Formula & Space group & Theory & Result \\
\hline
K2Dy(CO3)(PO4) & P21/m & r2SCAN & shortest C–O distance 1.25 Å; shortest P–O distance 1.54 Å; shortest Dy–O distance 2.25 Å; shortest K–O distance 2.59 Å \\
La2Cr2Ge2N & C2/m & r2SCAN & shortest Cr–N distance 1.98 Å; shortest Cr–Ge distance 2.56 Å; shortest La–N distance 2.66 Å \\